| Compound | Space group | Functional | Density [g/cm³] | Energy above competing phases [meV/atom] | Cohesive energy [eV/atom] |
|---|---|---|---|---|---|
| K5AgO2S | P4/mmm | r2SCAN+rVV10 | 2.51 | 33 | 2.99 |